hybrid DFT (HSE06) gives an atomically thin sheet of zirconium disulfide an electron affinity (EA) of 5.05 eV. vdW-DF-cx predicts that an atomically thin sheet of InGaTe2 (remark: doubtful) has an electron affinity (EA) of 3.97 eV. hybrid DFT (HSE06) predicts that the (100) surface of YSc4N5 [I4/m] (7.2 Å film) has an electron affinity (EA) of 2.31 eV. DFT-PBEsol predicts that a (010)-oriented Ba2Au2Sn surface [Immm] (6.4 Å film) has an electron affinity (EA) of 2.95 eV. AM05 predicts that a (11-20)-oriented lanthanum lutetium oxide surface [P3m1] (5.6 Å film) has an electron affinity (EA) of 0.65 eV. DFT (LDA) predicts that a (110)-oriented GaAl2P3 surface [Cmc21] (7.6 Å film) has an electron affinity (EA) of 3.87 eV. DFT (LDA) predicts that a (001)-oriented pyroxene CaZnGe2O6 surface (10.5 Å film) has an electron affinity (EA) of 4.06 eV. hybrid DFT (HSE06) gives a (100)-oriented α-magnesium sesquicarbide surface (13.2 Å film) an electron affinity (EA) of 3.22 eV. LAK predicts that a (010)-oriented In3P2As surface [Cc] (18.9 Å film) has an electron affinity (EA) of 3.97 eV. HISS gives a (100)-oriented Cu2MnSiS4 surface [I-42m] (13.2 Å film) an electron affinity (EA) of 6.09 eV. r²SCAN+D3(BJ) gives a (100)-oriented Cd3SnSe4 surface [I-42m] (12.5 Å film) an electron affinity (EA) of 4.75 eV. DFT-PBEsol gives a (11-20)-oriented SrCaZn2Sn2 surface [P3m1] (4.7 Å film) an electron affinity (EA) of 2.92 eV. DFT (LDA) gives an atomically thin sheet of WMo2S3Te3 [Cm] (1 layer) (remark: doubtful) an electron affinity (EA) of 5.03 eV. DFT-PBEsol predicts that a (11-20)-oriented GaAlSe3 surface [R3c] (9.7 Å film) (remark: doubtful: the cells may differ in a second way, such as a distortion that only some of them made, so their differences needn't come from the stated change) has an electron affinity (EA) of 4.38 eV. r²SCAN+rVV10 gives the (010) surface of SrBiO2Br [P21/m] (10.6 Å film) an electron affinity (EA) of 1.87 eV. SCAN predicts that a (010)-oriented AgZnGaTe3 surface [Cm] (10.8 Å film) has an electron affinity (EA) of 3.85 eV.